Computed values

According to B3LYP-D4/C-PCM, the second transition state in the aqueous cleavage of the Hf-O bond of Hf(OH)3-OTi(OH)3 (a cluster model of doped or mixed HfO2) by H3PO4 (3 further explicit waters, etchant at 1 mol/L, a path on which the metal first binds the new group; at this point: H transfer) has a length of the Hf–O bond to the leaving group of 2.203 Å and an absolute value of the imaginary frequency of 862 1/cm.
According to r2SCAN, a nearest-neighbor Mg_Zn–V_Zn pair in InGaZnO4 (P2/m) (no cation disorder, net spin moment per supercell 1 μB in charge state -1 and 0 μB in charge state -2) (remark: one charge is never the lowest (negative U); this method missed its lab check) has a double acceptor level (1-/2-) above Ev of 0.42 eV and a double acceptor level (1-/2-) below Ec of 1.37 eV.